DFT results

Neutral copper on the tantalum site (next to 8 Al and 4 Cu) in Al<sub>5</sub>CuTa<sub>2</sub> (P4/mmm) (32-atom supercell, referenced to the pure elements) was studied in WC (remark: doubtful: it includes the strain energy of another functional's geometry), where its formation energy equals 0.39 eV.
Within OFR2, CoGeV (Pnma) is found to have a density of states within about 0.4 eV of the Fermi level of 0.853 states/eV per atom.
an AuIr<sub>2</sub>Zn<sub>3</sub>(110) slab (P4/mmm) (8.7 Å thick) was studied in DFT (PBEsol), where its work function equals 5.08 eV.
an orthorhombic palladium monosilicide(110) slab (8.7 Å thick) was studied in hybrid DFT (HSE06), where its density of states within about 0.2 eV of the Fermi level equals 0.220 states/eV per atom.